formula & system & functional & remark & result \\
\hline
a-SiO$_2$ with a surface OH coverage of 4.1 per nm² & reaction O-H* + Mo(NMe2)4 → O-Mo(NMe2)3* + HNMe2 (Mo(NMe2)4 = tetrakis(dimethylamido)molybdenum) at a full inhibitor layer of acetic acid (bound by AcOH + OH* → C2H3O2* + H2O; 3.4 per nm²), 1.45 nm² periodic slab, gas held at 10 Pa & transition-state theory on rev-vdW-DF2//r2SCAN+rVV10 & not checked against measurements; from a constrained structure, not a true saddle; one patch of a glass that a learned potential made; the slab has a lower form; with estimated vibrations & common logarithm of the net per-site reaction rate in s⁻¹ at 150 °C, competition from other reactions ignored -10.8; common logarithm of the net per-site reaction rate in s⁻¹ at 250 °C, competition from other reactions ignored -9.7; common logarithm of the net per-site reaction rate in s⁻¹ at 350 °C, competition from other reactions ignored -8.9 \\
bare Ru(0001) surface & reaction Hf(MeCp)2Me(OMe) → Hf(MeCp)2(OMe)* + Me* (Hf(MeCp)2Me(OMe) = methoxo(methyl)bis(methylcyclopentadienyl)hafnium) at a full inhibitor layer of butylphosphonic acid (bound by BuPO3H2 → PC4H10O3* + ½ H2; 5.7 per nm²), 1.57 nm² periodic slab, gas held at 10 Pa & transition-state theory on r2SCAN+rVV10 & not checked against measurements; a surface atom is drawn up, over an unknown barrier; from a constrained structure, not a true saddle; the final products' energy is unknown; the reference layer relaxed to a lower form; the top may be a constrained point on the way into the layer; with estimated vibrations & common logarithm of the net per-site reaction rate in s⁻¹ at 150 °C, competition from other reactions ignored -83.7; common logarithm of the net per-site reaction rate in s⁻¹ at 250 °C, competition from other reactions ignored -68.6; common logarithm of the net per-site reaction rate in s⁻¹ at 350 °C, competition from other reactions ignored -58.3 \\
a-HfO$_2$ with a surface OH coverage of 6.7 per nm² & reaction Ru(tmm)(CO)3 → Ru(tmm)(CO)2* + CO (Ru(tmm)(CO)3 = tricarbonyl(trimethylenemethane)ruthenium) at a full inhibitor layer of 3-hexyne (bound by hexyne + H* → C6H11*; 2.5 per nm²), less one molecule per cell,, 1.19 nm² periodic slab, gas held at 10 Pa & transition-state theory on ωB97M-V//r2SCAN+rVV10 & not checked against measurements; one patch of a glass that a learned potential made; with estimated vibrations & common logarithm of the net per-site reaction rate in s⁻¹ at 150 °C, competition from other reactions ignored -12.2; common logarithm of the net per-site reaction rate in s⁻¹ at 250 °C, competition from other reactions ignored -9.9; common logarithm of the net per-site reaction rate in s⁻¹ at 350 °C, competition from other reactions ignored -8.4 \\
amorphous Si3N4 with 4.3 NH2 and 4.3 NH per nm² & reaction [C4H11N]* + MoO2Cl2 → [C4H11N]·MoO2Cl2 at a full inhibitor layer of butylamine (bound by BuNH2 → C4H11N*; 1.7 per nm²), less one molecule per cell,, 1.16 nm² cell, gas at 10 Pa & transition-state theory on optB88-vdW//r2SCAN+rVV10 & not checked against measurements; its edge-sharing tetrahedra may be unusually reactive; one patch of a glass that a learned potential made; the reference layer relaxed to a lower form; the slab has a lower form; with estimated vibrations & common logarithm of the net per-site reaction rate in s⁻¹ at 250 °C, competition from other reactions ignored -5.3; common logarithm of the net per-site reaction rate in s⁻¹ at 400 °C, competition from other reactions ignored -2.9; common logarithm of the net per-site reaction rate in s⁻¹ at 550 °C, competition from other reactions ignored -2.4 \\
bare W(110) & reaction Mo(NtBu)2(NMe2)2 → Mo(NtBu)(NMe2)2* + NtBu* (Mo(NtBu)2(NMe2)2 = bis(tert-butylimido)bis(dimethylamido)molybdenum) at a full inhibitor layer of 3-hexyne (bound by hexyne → C6H9* + ½ H2; 3.4 per nm²), less one molecule per cell,, 1.48 nm² cell, gas at 10 Pa & transition-state theory on optB88-vdW//r2SCAN+rVV10 & not checked against measurements; from a constrained structure, not a true saddle; the final products' energy is unknown; with estimated vibrations & common logarithm of the net per-site reaction rate in s⁻¹ at 150 °C, competition from other reactions ignored -51.4; common logarithm of the net per-site reaction rate in s⁻¹ at 250 °C, competition from other reactions ignored -42.8; common logarithm of the net per-site reaction rate in s⁻¹ at 350 °C, competition from other reactions ignored -37.0 \\
amorphous Al2O3 with 7.2 OH per nm² & reaction [C5H7O2]* + Mo(CO)6 → [C5H7O2]Mo(CO)5* + CO at a full inhibitor layer of acetylacetone (enol) (bound by Hacac + OH* → C5H7O2* + H2O; 3.6 per nm²), less one molecule per cell,, 1.11 nm² cell, gas at 10 Pa & transition-state theory on HSE06-D3(BJ)//r2SCAN+rVV10 & not checked against measurements; one patch of a glass that a learned potential made; the slab has a lower form; with estimated vibrations & common logarithm of the net per-site reaction rate in s⁻¹ at 150 °C, competition from other reactions ignored -9.0; common logarithm of the net per-site reaction rate in s⁻¹ at 250 °C, competition from other reactions ignored -7.1; common logarithm of the net per-site reaction rate in s⁻¹ at 350 °C, competition from other reactions ignored -5.8 \\
bare (100) face of TiN & reaction BuCCH → C6H9* + H* (by C-H scission, with the H going to the surface's N; BuCCH = 1-hexyne), 1.16 nm² periodic slab, gas held at 10 Pa & transition-state theory on r2SCAN+rVV10 & this method missed its lab check on sticking probabilities; the product can fall back, so it assumes a further step that takes 1 s; with estimated vibrations & common logarithm of the net per-site reaction rate in s⁻¹ at 150 °C, competition from other reactions ignored -10.0; common logarithm of the net per-site reaction rate in s⁻¹ at 250 °C, competition from other reactions ignored -10.7; common logarithm of the net per-site reaction rate in s⁻¹ at 350 °C, competition from other reactions ignored -11.1; common logarithm of the net per-site reaction rate in s⁻¹ at 450 °C, competition from other reactions ignored -11.5 \\